DFT results

crystal & space group & case & functional & remark & isotropic hyperfine parameter a for ²⁷Al [MHz] & ²⁷Al dipolar hyperfine coupling b (A∥ = a_iso + 2b) [MHz] \\
\hline
AlN (aluminum nitride) & - & oxygen-oxygen pair (O(N)–O(N)), charge +1, spin 1/2, about Cs symmetry, nucleus: Al with 3 N at 1.85 to 1.88 Å and 1 O at 1.87 Å, 3.21 Å from the atom with the most spin, mean of 2 alike & HSE & this charge is never the stable one; the isotropic part lacks core polarization & 26.5 & 1.77 \\
alpha-Al2O3 & R-3c & interstitial Ta, charge +1, spin 1, about S6 symmetry, nucleus: Al with 6 O at 1.79 to 2.23 Å, 2.3 Å from the atom with the most spin, mean of 2 alike & DD-PBE0 on HSE06 geometries & the isotropic part lacks core polarization & -27.1 & 0.29 \\